DFT-HSE06 predicts that H-containing As_Si complex near the interface of HfO2/SiO2 on Si0.75Ge0.25(001) coherently strained to Si (3.1 Å into the Si0.75Ge0.25 from interface 1, the upper (001) face of Si0.75Ge0.25 against SiO2) (remark: one site in one model; the passivant doesn't stay bonded at the defect; not checked against measurements) has a H passivation (binding) energy vs. interstitial H at 6.6 Å depth in Si0.75Ge0.25, E_F − E_VBM = 0 in Si0.75Ge0.25, positive if bound of -0.18 eV, a binding energy (positive if bound) relative to interstitial H 6.6 Å into the Si0.75Ge0.25, Fermi level at mid-gap of Si0.75Ge0.25 of 0.74 eV and a ΔE_b (positive if bound) with respect to H_i 6.6 Å deep in the Si0.75Ge0.25, E_F = E_CBM(Si0.75Ge0.25) of 0.82 eV.